Simulation summary

Compound & Space group & System & Functional & Remark & Result & expt. \\
\hline
B3NSc3 & C2/m, No. 12 & - & PBEsol & - & formation energy -1.14 eV/atom & - \\
Cu(BF4)F & C2/m & - & r2SCAN+U+rVV10 & without LO-TO splitting & highest Γ-point phonon frequency 1261 1/cm & - \\
As3GeSi2 & Cmc21, No. 36 & - & r2SCAN+rVV10 & - & G 27 GPa; Young's modulus of elasticity 65 GPa & - \\
half-Heusler HfOsTe & - & (100) face & r2SCAN+rVV10 & - & workfunction 3.74 eV & - \\
Lu2O3 & C2/m, No. 12 & - & PBE0 & - & formation energy -3.59 eV/atom & Lu2O3 (C-type, Ia-3): formation enthalpy -1878 kJ/mol \\
N2RhZr4 & I4/mmm, No. 139 & - & PBEsol & - & bulk modulus B0 197 GPa & - \\
Ga4GeO4 & I-4, No. 82 & (310) face & r2SCAN & - & surface energy γ 0.68 J/m² & - \\
Ba2Cd2O12TlV3 & I41/acd, No. 142 & temperature: 300 & r2SCAN & - & lattice thermal conductivity along the most conductive direction at room temperature (r2SCAN) 1.35 W/m·K; mean κ_lat at room temperature with no phonon–isotope scattering (r2SCAN phonon BTE) 1.33 W/m·K; relative weight of four-phonon processes in the scattering of heat-conducting phonons at room temperature (r2SCAN Boltzmann transport) 9.7 %; Λ at κ_cum/κL = 0.5 (r2SCAN phonon BTE, 300 K) 11.5 nm; r2SCAN phonon thermal conductivity in the a direction at room temperature from Boltzmann transport theory 1.35 W/m·K; κ_lat,b (300 K, BTE, r2SCAN) 1.35 W/m·K & - \\